- Ca2BiSb2 (Immm), -2.4% biaxial strain in the (100) plane: SCAN density of states within about 0.2 eV of the Fermi level 0.370 states/eV per atom
- In3AlAs3N (R3m): rVV10 density of states within about 0.2 eV of the Fermi level 0.086 states/eV per atom
- Sr2NiAuN (P4/mmm): PBEsol density of states within about 0.2 eV of the Fermi level 0.475 states/eV per atom, shear modulus (Hill average) 38.05 GPa, Young's modulus (Hill average) 97.47 GPa, elastic constant C11 125.8 GPa, elastic constant C12 28.00 GPa, elastic constant C13 38.22 GPa
- In2Te (C2/m), -4.5% biaxial strain in the (001) plane, other dimensions held: SOGGA density of states within about 0.2 eV of the Fermi level 0.344 states/eV per atom, energy relative to the unstrained cell 35.51 meV/atom, mean in-plane stress, positive in tension -4.742 GPa
- TaMo5 (P4/mmm): rSCAN density of states within about 0.2 eV of the Fermi level 0.535 states/eV per atom
- TiTa2Nb3 (P4/mmm): r²SCAN+SOC density of states within about 0.2 eV of the Fermi level 1.623 states/eV per atom
- YCo3B2 (P6/mmm), at 20 GPa: PBEsol density of states within about 0.2 eV of the Fermi level 0.481 states/eV per atom
- Lu2Rh2Sb (Immm), on the lattice of La2Rh2Sb: PBEsol density of states within about 0.2 eV of the Fermi level 0.509 states/eV per atom, Drude plasma energy (mean over directions) 3.538 eV, resistivity times mean free path, ρλ (mean over directions) 20.19 10⁻¹⁶ Ω m²
- LaAu2AgZn2 (P-3m1), on the lattice of SrAu2AgZn2: rSCAN density of states within about 0.2 eV of the Fermi level 0.585 states/eV per atom
- Hf2Cr3Mn (R-3m), +3.6% uniaxial strain along [11-20], other dimensions held: PBEsol density of states within about 0.2 eV of the Fermi level 0.703 states/eV per atom, energy relative to the unstrained cell 17.05 meV/atom, uniaxial stress, positive in tension 10.41 GPa
- Cd2WMoN4 (P-6m2): LDA density of states within about 0.2 eV of the Fermi level 0.121 states/eV per atom
- Hf2Ta2CN3 (P4mm), on the lattice of Hf2Zr2CN3: optB88-vdW density of states within about 0.2 eV of the Fermi level 0.357 states/eV per atom
- TaNi2Al (Fm-3m), +1% biaxial strain in the (001) plane: r2SCAN density of states within about 0.2 eV of the Fermi level 0.553 states/eV per atom, mean Fermi velocity 3.772 10⁵ m/s, energy relative to the unstrained cell 1.306 meV/atom, mean in-plane stress, positive in tension 1.738 GPa
- Sr3ZnO (Pm-3m), on the lattice of Ca3ZnO: rMS-RPBEl density of states within about 0.2 eV of the Fermi level 0.906 states/eV per atom
- Sc2HfPd (P4/mmm): LDA density of states within about 0.2 eV of the Fermi level 1.163 states/eV per atom, mean Fermi velocity 2.983 10⁵ m/s
- V3Mo2 (R-3m): r²SCAN+SOC density of states within about 0.2 eV of the Fermi level 0.816 states/eV per atom
- CaY2AlO (P4/mmm): r2SCAN density of states within about 0.2 eV of the Fermi level 0.402 states/eV per atom, Drude plasma energy (mean over directions) 3.071 eV, Drude plasma energy (in the basal plane) 3.237 eV, Drude plasma energy (along c) 2.707 eV, resistivity times mean free path, ρλ (mean over directions) 23.43 10⁻¹⁶ Ω m², resistivity times mean free path, ρλ (in the basal plane) 20.79 10⁻¹⁶ Ω m²
- BaCaN4 (C2), -3% biaxial strain in the (001) plane, other dimensions held: r²SCAN+D3(BJ) density of states within about 0.2 eV of the Fermi level 0.443 states/eV per atom
- MgRhCuGa (F-43m), on the lattice of MgRhPdGa: HSE12s density of states within about 0.2 eV of the Fermi level 0.351 states/eV per atom, mean Fermi velocity 9.263 10⁵ m/s
- MgCd3O4 (I4/mmm): PBEsol density of states within about 0.2 eV of the Fermi level 0.102 states/eV per atom
- TaVN (P-3m1): OFR2 density of states within about 0.2 eV of the Fermi level 0.601 states/eV per atom
- Co2SnGe2 (P-3m1), on the lattice of Co2GaGe2: vdW-DF-C09 density of states within about 0.2 eV of the Fermi level 0.497 states/eV per atom
- Mg2Sc6C (Fm-3m), on the lattice of Mg2Sc6O: HISS density of states within about 0.2 eV of the Fermi level 0.395 states/eV per atom
- V2SiMoC4 (P3m1), -0.5% biaxial strain in the (0001) plane: SCAN+rVV10 density of states within about 0.2 eV of the Fermi level 0.448 states/eV per atom, energy relative to the unstrained cell 0.664 meV/atom, mean in-plane stress, positive in tension -1.758 GPa
- Pt4BP (P4/mmm): HSEsol density of states within about 0.2 eV of the Fermi level 0.197 states/eV per atom
- HfTi2PtAu2Al3 (Amm2): r2SCAN density of states within about 0.2 eV of the Fermi level 0.386 states/eV per atom
- Pd (Fm-3m), +1.5% biaxial strain in the (111) plane: optB86b-vdW density of states within about 0.2 eV of the Fermi level 2.246 states/eV per atom, mean Fermi velocity 2.866 10⁵ m/s, Drude plasma energy (mean over directions) 7.199 eV, Drude plasma energy (in the basal plane) 7.006 eV, Drude plasma energy (along c) 7.571 eV, resistivity times mean free path, ρλ (mean over directions) 4.233 10⁻¹⁶ Ω m² [expt.: unstrained Pd (Fm-3m): plasma energy = 6.5 eV (crystalline, Drude range up to 0.16 eV, damping 0.16 eV, optical), plasma energy = 5.67 eV (from infrared Drude fit, optical)]
- LaCoP (I4_1md), +1.6% biaxial strain in the (001) plane, other dimensions held: LDA density of states within about 0.2 eV of the Fermi level 1.045 states/eV per atom, energy relative to the unstrained cell 8.139 meV/atom, mean in-plane stress, positive in tension 4.279 GPa
- Mg2Ir2P (P4/mbm): HSE06 density of states within about 0.2 eV of the Fermi level 0.352 states/eV per atom
- LiSnP (P63mc), on the lattice of LiZnP: revTPSS density of states within about 0.2 eV of the Fermi level 0.296 states/eV per atom
- Fe2CoIr6 (P-31m): PBEsol density of states within about 0.2 eV of the Fermi level 1.031 states/eV per atom, spin polarisation near the Fermi level -10.35 %, largest spin moment on one atom 2.466 μB
- Mo6Ge2P (P-62m), on the lattice of V6Ge2P: r2SCAN density of states within about 0.2 eV of the Fermi level 0.578 states/eV per atom